[DD-PBE0 on HSE06 geometries] 4H-silicon carbide (P6₃mc), Al(Si)-Si(C) pair, 4H polytype, charge 0, spin 1/2, on the quasi-cubic site of C and the quasi-cubic site of Si, about C3v symmetry, nucleus: C with 4 Si at 1.87 to 1.90 Å, 3.2 Å from the atom with the most spin, mean of 3 alike: isotropic ¹³C hyperfine coupling constant = 11.2 MHz, anisotropic ¹³C HFC A_aniso (A∥ = A_iso + 2A_aniso) = 3.20 MHz, net unpaired spin inside the atomic Voronoi polyhedron = 0.031 electrons